Crystal; Space group; Functional; Remark; BaPbNb2O6–BaPbZr2O6 mixing energy (P4/mmm endmembers as reference) [meV per atom]
Ba2Pb2Zr3NbO12; I4mm, tetragonal; DFT-PBEsol; doubtful: the cell and its end members may not have kept one structure; 14.93
BaPbZrNbO6; I4/mmm, tetragonal; DFT-PBE; doubtful: it includes the strain energy of another functional's geometry; 19.46